Simulation summary

formula & symmetry & theory & formation energy [eV/atom] \\
\hline
PdPtSe4 & P2/m & r2SCAN+rVV10 & -0.38 \\